First-principles data

hybrid DFT (HSE06) gives Be3HgTe4 (#215) ((110) plane strained biaxially by -3%) a calculated band gap of 1.53 eV.
hybrid DFT (HSE06) gives Cd2SnO4 (Pbam) (+2.4% biaxial strain in the (100) plane) a calculated minimum direct band gap of 1.980 eV, a strain-induced change in total energy of 10.35 meV/atom and an average of the two in-plane principal stresses (tension taken as positive) of 5.239 GPa.